Crystal; Symmetry; System; Functional; Remark; Result
ordered Hf₀.₅Zr₀.₅O₂; Pc, No. 7; (W_Hf + Hᵢ) complex, total magnetic moment 2 μB for q = -1 and 1 μB for q = -2, metastable configuration at q = -2; r2SCAN; "from an extrapolated curve; such barriers missed their lab check, and real ones can be far lower"; Marcus capture barrier (electron capture at charge -1) 0.07 eV
4H-silicon carbide; -; (Mg_Si + Cᵢ) complex, quasi-cubic (k) Si site, total magnetic moment 0 μB for q = +2 and 1 μB for q = +1, metastable configuration for q = +1; DD-r2SCAN; "the same atoms are lower as another defect; such barriers missed their lab check, and real ones can be far lower"; "Marcus capture barrier (electron capture at charge +2) 1.62 eV; classical capture barrier from the configuration-coordinate curves (hole capture at charge +1) 0.18 eV; Marcus capture barrier (hole capture at charge +1) 0.13 eV"